Computed values

Calculations on an In atom (with a share of the trapped electrons; neighbours O at 2.08, 2.14, 2.26, 2.31 and 2.51 Å; nearest metal Zn at 2.89 Å; 1.88 Å from the defect) at an O vacancy (charge 0; the missing O was bonded to 2 In and 2 Zn; nearest metals Zn at 1.5 Å, Zn at 1.9 Å, In at 1.9 Å, In at 2.4 Å and Ga at 3.5 Å) in a-InGaZnO4 (cooling rate 270 K/ps) with DFT (r2SCAN) (remark: a learned potential made the glass) yield a gain of s electrons in the atom's sphere (relative to the same atom without the defect) of 0.06.

With DFT (r2SCAN), we obtain for a Zn atom (with a share of the trapped electrons; neighbours O at 1.99, 1.99 and 2.01 Å; nearest metal Zn at 2.64 Å; 1.71 Å from the defect) at an O vacancy (charge 0; the missing O was bonded to 4 Zn; nearest metals Zn at 1.7 Å, Zn at 1.8 Å, Zn at 2.0 Å, Zn at 2.1 Å and Zn at 2.8 Å) in a-InGaZnO (In:Ga:Zn = 1:1:4) (remark: a learned potential made the glass) a gain of s electrons in the atom's sphere (relative to the same atom without the defect) of 0.05.

Calculations on a Zn atom (with a share of the trapped electrons; neighbours O at 1.98, 2.04 and 2.19 Å; nearest metal Ga at 2.37 Å; 2.45 Å from the defect) at interstitial H (charge -1; as a hydroxyl; nearest metals Ga at 2.3 Å, Zn at 2.5 Å, Ga at 2.8 Å, Zn at 2.8 Å and Ga at 2.9 Å) in a-InGaZnO (In:Ga:Zn = 1:3:2) with DFT (r2SCAN) (remark: a learned potential made the glass; metals trap two of the electrons, and in HSE06 such forms are almost never as stable as charge +1) yield a gain of s electrons in the atom's sphere (relative to the same atom without the defect) of 0.08.

Calculations on an In atom (with a share of the trapped electrons; neighbours O at 2.16, 2.17, 2.19, 2.20 and 2.61 Å; nearest metal In at 2.96 Å; 3.96 Å from the defect) at an O vacancy holding one H (charge -1; as H on metal; the missing O was bonded to 1 In, 1 Ga and 2 Zn; nearest metals Zn at 1.9 Å, Zn at 1.9 Å, In at 2.5 Å, Ga at 2.9 Å and In at 3.4 Å) in a-InGaZnO (In:Ga:Zn = 1:1:2) with DFT (r2SCAN) (remark: a learned potential made the glass; it may ionize in a larger cell; metals trap two of the electrons, and in HSE06 such forms are almost never as stable as charge +1; includes a lasting rearrangement of the glass) yield a gain of s electrons in the atom's sphere (relative to the same atom without the defect) of 0.05.

With DFT (r2SCAN), we obtain for a Ga atom (with a share of the trapped electrons; neighbours O at 1.89, 1.90 and 1.92 Å; nearest metal Ga at 2.50 Å; 1.72 Å from the defect) at an O vacancy (charge 0; the missing O was bonded to 3 Ga; nearest metals Ga at 1.5 Å, Ga at 1.7 Å, Ga at 2.5 Å, In at 3.0 Å and Ga at 3.3 Å) in amorphous ternary oxide containing indium and gallium in a mole ratio of 1 to 1 (remark: a learned potential made the glass) a gain of s electrons in the atom's sphere (relative to the same atom without the defect) of 0.08.

With DFT (r2SCAN), we obtain for an In atom (with a share of the trapped electrons; neighbours O at 2.16, 2.16, 2.24 and 2.48 Å; nearest metal In at 2.73 Å; 2.77 Å from the defect) at interstitial H (charge -1; as a hydroxyl; nearest metals In at 2.7 Å, In at 2.8 Å, In at 2.9 Å, Ga at 2.9 Å and Ga at 2.9 Å) in a-InGaZnO (In:Ga:Zn = 2:1:1) (remark: a learned potential made the glass; metals trap two of the electrons, and in HSE06 such forms are almost never as stable as charge +1; includes a lasting rearrangement of the glass) a gain of s electrons in the atom's sphere (relative to the same atom without the defect) of 0.14.

Calculations on a Ga atom (with a share of the trapped electrons; neighbours O at 1.85 and 1.86 Å; nearest metal In at 2.90 Å; 2.86 Å from the defect) at an O vacancy holding one H (charge -1; as H on metal; the missing O was bonded to 3 In; nearest metals In at 2.1 Å, In at 2.2 Å, In at 2.4 Å, Ga at 2.9 Å and In at 3.5 Å) in a-InGaZnO (In:Ga:Zn = 10:1:1) with DFT (r2SCAN) (remark: a learned potential made the glass; it may ionize in a larger cell; metals trap two of the electrons, and in HSE06 such forms are almost never as stable as charge +1; includes a lasting rearrangement of the glass) yield a gain of s electrons in the atom's sphere (relative to the same atom without the defect) of 0.24.

With DFT (r2SCAN), we obtain for an In atom (with a share of the trapped electrons; neighbours O at 2.14, 2.17, 2.19 and 2.36 Å; nearest metal Zn at 2.94 Å; 1.86 Å from the defect) at an O vacancy (charge 0; the missing O was bonded to 1 In and 3 Zn; nearest metals Zn at 1.6 Å, Zn at 1.8 Å, In at 1.9 Å, Zn at 3.1 Å and Zn at 3.2 Å) in amorphous ternary oxide containing indium and zinc in a mole ratio of 1 to 3 (remark: a learned potential made the glass; it may ionize in a larger cell) a gain of s electrons in the atom's sphere (relative to the same atom without the defect) of 0.09.

Calculations on an In atom (with a share of the trapped electrons; neighbours O at 2.12, 2.17, 2.23 and 2.30 Å; nearest metal In at 3.02 Å; 2.59 Å from the defect) at interstitial H (charge -1; as a hydroxyl; nearest metals In at 2.6 Å, In at 2.7 Å, In at 2.7 Å, In at 2.8 Å and In at 2.9 Å) in non-crystalline In2O3 with DFT (r2SCAN) (remark: a learned potential made the glass; it may ionize in a larger cell; metals trap two of the electrons, and in HSE06 such forms are almost never as stable as charge +1) yield a gain of s electrons in the atom's sphere (relative to the same atom without the defect) of 0.13.

Calculations on an In atom (with a share of the trapped electrons; neighbours O at 2.10, 2.19, 2.22 and 2.34 Å; nearest metal In at 2.81 Å; 3.29 Å from the defect) at interstitial H (charge -1; as a hydroxyl; nearest metals In at 2.6 Å, In at 2.7 Å, In at 3.0 Å, In at 3.0 Å and In at 3.1 Å) in a-InGaZnO (In:Ga:Zn = 3:1:2) with DFT (r2SCAN) (remark: a learned potential made the glass; the structure isn't a minimum in HSE06; it may ionize in a larger cell; metals trap two of the electrons, and in HSE06 such forms are almost never as stable as charge +1; includes a lasting rearrangement of the glass) yield a gain of s electrons in the atom's sphere (relative to the same atom without the defect) of 0.11.

Calculations on a Ga atom (with a share of the trapped electrons; neighbours O at 1.84, 1.89 and 1.96 Å; nearest metal Zn at 2.35 Å; 3.86 Å from the defect) at interstitial H (charge -1; as a hydroxyl; nearest metals Zn at 2.4 Å, Zn at 2.4 Å, Zn at 2.4 Å, Ga at 2.9 Å and Zn at 2.9 Å) in amorphous ternary oxide containing gallium and zinc in a mole ratio of 1 to 5 with DFT (r2SCAN) (remark: a learned potential made the glass; metals trap two of the electrons, and in HSE06 such forms are almost never as stable as charge +1) yield a gain of s electrons in the atom's sphere (relative to the same atom without the defect) of 0.10.

With DFT (r2SCAN), we obtain for an In atom (with a share of the trapped electrons; neighbours O at 2.21, 2.24, 2.30, 2.47 and 2.63 Å; nearest metal Zn at 2.73 Å; 3.31 Å from the defect) at interstitial H (charge -1; as a hydroxyl; nearest metals Ga at 2.3 Å, Ga at 2.8 Å, In at 2.9 Å, Zn at 2.9 Å and In at 3.3 Å) in a-InGaZnO (In:Ga:Zn = 2:2:1) (remark: a learned potential made the glass; metals trap two of the electrons, and in HSE06 such forms are almost never as stable as charge +1; includes a lasting rearrangement of the glass) a gain of s electrons in the atom's sphere (relative to the same atom without the defect) of 0.17.

With DFT (r2SCAN), we obtain for a Ga atom (with a share of the trapped electrons; neighbours O at 1.84, 1.89 and 1.97 Å; nearest metal In at 2.71 Å; 2.24 Å from the defect) at an O vacancy holding one H (charge -1; as H on metal; the missing O was bonded to 2 In and 2 Ga; nearest metals Ga at 1.8 Å, Ga at 2.2 Å, In at 2.3 Å, In at 2.3 Å and Ga at 3.4 Å) in a-InGaZnO (In:Ga:Zn = 4:1:1) (remark: a learned potential made the glass; the structure isn't a minimum in HSE06; it may ionize in a larger cell; metals trap two of the electrons, and in HSE06 such forms are almost never as stable as charge +1) a gain of s electrons in the atom's sphere (relative to the same atom without the defect) of 0.07.

With DFT (r2SCAN), we obtain for a Ga atom (with a share of the trapped electrons; neighbours O at 1.89, 1.92 and 1.97 Å; nearest metal Ga at 2.41 Å; 1.69 Å from the defect) at an O vacancy holding one H (charge -1; as H on metal; the missing O was bonded to 1 In, 2 Ga and 1 Zn; nearest metals Ga at 1.7 Å, Ga at 1.7 Å, Zn at 1.9 Å, In at 2.6 Å and Ga at 3.2 Å) in a-InGaZnO (In:Ga:Zn = 1:3:6) (remark: a learned potential made the glass; metals trap two of the electrons, and in HSE06 such forms are almost never as stable as charge +1) a gain of s electrons in the atom's sphere (relative to the same atom without the defect) of 0.12.

With DFT (r2SCAN), we obtain for an In atom (with a share of the trapped electrons; neighbours O at 2.10, 2.14, 2.25 and 2.41 Å; nearest metal Ga at 2.60 Å; 4.86 Å from the defect) at interstitial H (charge -1; as a hydroxyl; nearest metals Ga at 2.5 Å, In at 2.5 Å, Ga at 2.6 Å, Ga at 3.0 Å and Ga at 3.0 Å) in a-InGaZnO (In:Ga:Zn = 2:3:1) (remark: a learned potential made the glass; it may ionize in a larger cell; metals trap two of the electrons, and in HSE06 such forms are almost never as stable as charge +1) a gain of s electrons in the atom's sphere (relative to the same atom without the defect) of 0.15.

With DFT (r2SCAN), we obtain for an In atom (with a share of the trapped electrons; neighbours O at 2.09, 2.10, 2.17 and 2.62 Å; nearest metal In at 2.73 Å; 3.89 Å from the defect) at an O vacancy holding one H (charge -1; as H on metal; the missing O was bonded to 1 Ga and 3 Zn; nearest metals Zn at 1.7 Å, Zn at 1.8 Å, Zn at 2.3 Å, Ga at 2.8 Å and In at 3.5 Å) in amorphous In-Ga-Zn oxide (In:Ga:Zn = 1:2:1) (remark: a learned potential made the glass; metals trap two of the electrons, and in HSE06 such forms are almost never as stable as charge +1) a gain of s electrons in the atom's sphere (relative to the same atom without the defect) of 0.16.

With DFT (r2SCAN), we obtain for an In atom (with a share of the trapped electrons; neighbours O at 2.12, 2.12, 2.17 and 2.21 Å; nearest metal Ga at 2.83 Å; 1.94 Å from the defect) at an O vacancy (charge 0; the missing O was bonded to 1 In, 2 Ga and 1 Zn; nearest metals Ga at 1.5 Å, In at 1.9 Å, Zn at 2.0 Å, Ga at 2.4 Å and In at 3.2 Å) in a-InGaZnO (In:Ga:Zn = 2:1:3) (remark: a learned potential made the glass) a gain of s electrons in the atom's sphere (relative to the same atom without the defect) of 0.05.

Calculations on an In atom (with a share of the trapped electrons; neighbours O at 2.12, 2.16, 2.33 and 2.39 Å; nearest metal Ga at 2.64 Å; 2.3 Å from the defect) at an O vacancy holding one H (charge -1; as H on metal; the missing O was bonded to 2 In and 2 Zn; nearest metals Zn at 2.0 Å, In at 2.3 Å, In at 2.4 Å, Ga at 2.5 Å and Zn at 2.6 Å) in a-InGaZnO (In:Ga:Zn = 3:1:1) with DFT (r2SCAN) (remark: a learned potential made the glass; it may ionize in a larger cell; metals trap two of the electrons, and in HSE06 such forms are almost never as stable as charge +1) yield a gain of s electrons in the atom's sphere (relative to the same atom without the defect) of 0.17.

With DFT (r2SCAN), we obtain for a Zn atom (with a share of the trapped electrons; neighbours O at 1.91, 2.12 and 2.13 Å; nearest metal Zn at 2.39 Å; 4.11 Å from the defect) at interstitial H (charge -1; as a hydroxyl; nearest metals Zn at 2.3 Å, Zn at 2.4 Å, Zn at 2.8 Å, Zn at 2.8 Å and In at 2.8 Å) in amorphous In-Ga-Zn oxide (In:Ga:Zn = 5:1:6) (remark: a learned potential made the glass; it may ionize in a larger cell; metals trap two of the electrons, and in HSE06 such forms are almost never as stable as charge +1; includes a lasting rearrangement of the glass) a gain of s electrons in the atom's sphere (relative to the same atom without the defect) of 0.08.

With DFT (r2SCAN), we obtain for an In atom (with a share of the trapped electrons; neighbours O at 2.20, 2.22, 2.23 and 2.25 Å; nearest metal In at 2.91 Å; 1.82 Å from the defect) at an O vacancy holding one H (charge -1; as H on metal; the missing O was bonded to 2 In, 1 Ga and 1 Zn; nearest metals In at 1.8 Å, In at 1.9 Å, In at 2.7 Å, In at 3.3 Å and Ga at 3.6 Å) in a-InGaZnO (In:Ga:Zn = 5:1:3) (remark: a learned potential made the glass; it may ionize in a larger cell; metals trap two of the electrons, and in HSE06 such forms are almost never as stable as charge +1) a gain of s electrons in the atom's sphere (relative to the same atom without the defect) of 0.11.

With DFT (r2SCAN), we obtain for an In atom (with a share of the trapped electrons; neighbours O at 2.17, 2.17, 2.37, 2.47 and 2.56 Å; nearest metal In at 2.79 Å; 3.9 Å from the defect) at an O vacancy holding one H (charge -1; as H on metal; the missing O was bonded to 1 In, 1 Ga and 1 Zn; nearest metals Ga at 1.9 Å, Zn at 1.9 Å, In at 2.2 Å, In at 3.5 Å and Ga at 3.5 Å) in a-InGaZnO (In:Ga:Zn = 2:1:2) (remark: a learned potential made the glass; it may ionize in a larger cell; metals trap two of the electrons, and in HSE06 such forms are almost never as stable as charge +1) a gain of s electrons in the atom's sphere (relative to the same atom without the defect) of 0.18.

With DFT (r2SCAN), we obtain for a Ga atom (with a share of the trapped electrons; neighbours O at 1.86, 1.90 and 1.94 Å; nearest metal In at 2.76 Å; 3.07 Å from the defect) at interstitial H (charge -1; as a hydroxyl; nearest metals Zn at 2.7 Å, Ga at 2.7 Å, Zn at 2.7 Å, In at 2.8 Å and In at 3.0 Å) in a-InGaZnO (In:Ga:Zn = 4:2:3) (remark: a learned potential made the glass; metals trap two of the electrons, and in HSE06 such forms are almost never as stable as charge +1; includes a lasting rearrangement of the glass) a gain of s electrons in the atom's sphere (relative to the same atom without the defect) of 0.09.

Calculations on a Ga atom (with a share of the trapped electrons; neighbours O at 1.87, 1.87 and 1.90 Å; nearest metal Ga at 2.58 Å; 1.6 Å from the defect) at an O vacancy (charge 0; the missing O was bonded to 1 In and 2 Ga; nearest metals Ga at 1.6 Å, Ga at 1.9 Å, In at 2.0 Å, Ga at 3.2 Å and In at 3.2 Å) in amorphous In-Ga oxide (In:Ga = 3:1) with DFT (r2SCAN) (remark: a learned potential made the glass) yield a gain of s electrons in the atom's sphere (relative to the same atom without the defect) of 0.08.

Calculations on an In atom (with a share of the trapped electrons; neighbours O at 2.10, 2.16, 2.22 and 2.31 Å; nearest metal In at 2.82 Å; 5.3 Å from the defect) at interstitial H (charge -1; as a hydroxyl; nearest metals In at 2.6 Å, In at 2.7 Å, In at 2.9 Å, In at 2.9 Å and Ga at 3.2 Å) in a-InGaZnO (In:Ga:Zn = 3:2:1) with DFT (r2SCAN) (remark: a learned potential made the glass; it may ionize in a larger cell; metals trap two of the electrons, and in HSE06 such forms are almost never as stable as charge +1) yield a gain of s electrons in the atom's sphere (relative to the same atom without the defect) of 0.09.

With DFT (r2SCAN), we obtain for a Ga atom (with a share of the trapped electrons; neighbours O at 1.88, 1.94, 1.95 and 1.99 Å; nearest metal Ga at 2.81 Å; 2.07 Å from the defect) at an O vacancy holding one H (charge -1; as H on metal; the missing O was bonded to 1 In and 3 Ga; nearest metals Ga at 1.5 Å, Ga at 2.1 Å, Ga at 2.1 Å, In at 2.3 Å and In at 3.5 Å) in amorphous ternary oxide containing indium and gallium in a mole ratio of 1 to 5 (remark: a learned potential made the glass; metals trap two of the electrons, and in HSE06 such forms are almost never as stable as charge +1) a gain of s electrons in the atom's sphere (relative to the same atom without the defect) of 0.05.

Calculations on a Ga atom (with a share of the trapped electrons; neighbours O at 1.87, 1.87 and 1.88 Å; nearest metal Ga at 2.38 Å; 4.71 Å from the defect) at interstitial H (charge -1; as a hydroxyl; nearest metals Ga at 2.4 Å, Ga at 2.4 Å, Ga at 2.8 Å, Ga at 3.0 Å and Ga at 3.3 Å) in non-crystalline Ga2O3 with DFT (r2SCAN) (remark: a learned potential made the glass; metals trap two of the electrons, and in HSE06 such forms are almost never as stable as charge +1; includes a lasting rearrangement of the glass) yield a gain of s electrons in the atom's sphere (relative to the same atom without the defect) of 0.10.

With DFT (r2SCAN), we obtain for a Ga atom (with a share of the trapped electrons; neighbours O at 1.88, 1.88 and 1.92 Å; nearest metal Ga at 2.48 Å; 4.72 Å from the defect) at an O vacancy holding one H (charge -1; as H on metal; the missing O was bonded to 2 Ga and 1 Zn; nearest metals Ga at 1.9 Å, Zn at 1.9 Å, Ga at 2.4 Å, Zn at 3.2 Å and Ga at 3.3 Å) in amorphous ternary oxide containing gallium and zinc in a mole ratio of 1 to 1 (remark: a learned potential made the glass; metals trap two of the electrons, and in HSE06 such forms are almost never as stable as charge +1) a gain of s electrons in the atom's sphere (relative to the same atom without the defect) of 0.10.

With DFT (r2SCAN), we obtain for a Zn atom (with a share of the trapped electrons; neighbours O at 1.99, 2.01 and 2.05 Å; nearest metal Zn at 2.64 Å; 1.55 Å from the defect) at an O vacancy (charge 0; the missing O was bonded to 1 In and 3 Zn; nearest metals Zn at 1.5 Å, Zn at 1.7 Å, Zn at 1.7 Å, Zn at 2.7 Å and In at 3.0 Å) in amorphous ternary oxide containing indium and zinc in a mole ratio of 1 to 1 (remark: a learned potential made the glass; it may ionize in a larger cell; includes a lasting rearrangement of the glass) a gain of s electrons in the atom's sphere (relative to the same atom without the defect) of 0.08.